Computed values

When the (1 1 0) face of antifluorite magnesium methanide (7.7 Å film) is calculated with SCAN, the CBM depth below vacuum is 3.56 eV. We ran DFT (PBEsol) on the (010) surface of CuHgInTe3 (Cm) (6.7 Å film) and found that its ionisation energy is 4.72 eV. We ran r2SCAN+rVV10 on the (10-10) face of trigonal Br6LiRb2Rh (No. 164) (12.6 Å film) and found that its CBM depth below vacuum is 3.79 eV. We ran r2SCAN meta-GGA on Re_{Ni} in L12 GeNi3 (1 in 24) and found that its substitution energy E_sub is 1.72 eV. When Nb2Mo2CN3 (P2/m) is calculated with PET-MAD-S 1.6 (machine-learned potential), the formation enthalpy is -0.74 eV/atom. When Bi_{Au} in delta-AuSn (No. 194) (1 in 16) is calculated with MACE-MPA-0 (machine-learned potential), the substitution energy E_sub is 1.10 eV. When Fe substituting for Ru (site 2 of 3) in BiRu3O6 (R3) (1 in 9) is calculated with r2SCAN meta-GGA (remark: doubtful), the spin polarization P close to the Fermi level is -2.04 % and the largest local magnetic moment (spin contribution) is 3.843 μ_B. We ran HSE06 hybrid DFT on Ga substituting for Nb in NbS (P3m1) (1 in 18) and found that its substitution energy E_sub is 2.38 eV. When orthorhombic MgSSe2Zn2 (No. 44) is calculated with HSE06 hybrid DFT, the calculated Eg is 2.82 eV. When the (001) surface of Pd6Cu2Ge (C2/m) (15.4 Å film) is calculated with r2SCAN+SOC, the E_vac − EF is 4.40 eV. We ran PET-OMat-S+D3(BJ) (machine-learned potential) on tetragonal Cd4HgSTe4 (No. 82) and found that its cell volume per atom is 32.6 A^3/atom. We ran DFT (PBEsol) on Ca5AuZn4 (P4/mmm) and found that its cell volume per atom is 23.4 A^3/atom. When Ar_{i}⁰ in tetragonal AuIn3Mg12 (No. 123) (32-atom cell) is calculated with DFT (PBEsol), the DOS near EF (about ±0.4 eV) is 0.397 states/eV per atom. We ran r2SCAN meta-GGA on Rh_{Co} (site 2 of 4) in rhombohedral Co8Hf2NbSc (No. 160) (1 in 24) and found that its a is 4.783 Å, its c is 23.63 Å, its mean distance between the dopant and its 6 nearest neighbours is 2.491 Å and its volume change per atom is 1.039 %. We ran HSE06 hybrid DFT on the (1 0 0) face of tetragonal La3N3Ni2P2 (No. 139) (3.8 Å film) and found that its DOS near EF (about ±0.2 eV) is 0.324 states/eV per atom. We ran HISS on the (0 0 1) face of orthorhombic Ge3Zr (No. 63) (7.6 Å film) and found that its E_vac − EF is 4.40 eV. When the (11-20) surface of MoGeO2 (R-3m) (5.6 Å film) is calculated with r2SCAN meta-GGA, the DOS near EF (about ±0.2 eV) is 0.265 states/eV per atom. When the (1 0 0) face of orthorhombic AsCuSe (No. 62) (5.8 Å film) is calculated with HSE06 hybrid DFT (remark: doubtful), the calculated Eg is 0.32 eV. When Bi_{Pt} (site 4 of 4) in a sheet of ordered PtS0.75Se1.25 (25% Bi) is calculated with DFT (PBEsol) (remark: doubtful), the E_vac − EF is 5.08 eV. When Sb_{Zn} in chalcopyrite zinc silicon diarsenide (No. 122) (1 in 16) is calculated with r2SCAN meta-GGA, the a is 5.669 Å, the c is 10.85 Å, the mean distance between the dopant and its 4 nearest neighbours is 2.756 Å and the volume change per atom is 1.522 %. When orthorhombic Ca2O4Zr (No. 55) is calculated with rigid-ion Morse (force field), the cell volume per atom is 13.5 A^3/atom. We ran HISS on As_{Bi} in tetragonal Bi4Sc5Sn (No. 87) (1 in 12) and found that its DOS near EF (about ±0.4 eV) is 0.220 states/eV per atom. We ran DFT-LDA on the (1 1 0) face of monoclinic FeGa2Y8 (No. 12) (14.3 Å film) (remark: doubtful: it includes the strain energy of another functional's geometry) and found that its specific surface energy is 1.17 J/m^2. When Hf_{Zr}⁰ in cubic ordered Hf0.5Zr0.5Ni2 (No. 216) (24-atom cell, from the pure elements) is calculated with TM (remark: doubtful: it includes the strain energy of another functional's geometry), the formation energy is -0.22 eV.